DFT results

formula	symmetry	system	theory	remark	metastable (-1/-2) double acceptor level above the valence band [eV]	metastable (-1/-2) double acceptor level below the conduction band [eV]
monoclinic HfO2	P21/c, monoclinic	W_Hf–V_Hf	HSE	W_Hf–v_Hf can rearrange into a lower defect	1.46	4.22